ZrZnGaAl intermetallic in Pmmm, No. 47 by r2SCAN => CIE 1976 lightness 77, a* -2, CIE 1976 b* coordinate -4, chroma in the CIE L*a*b* colour space 5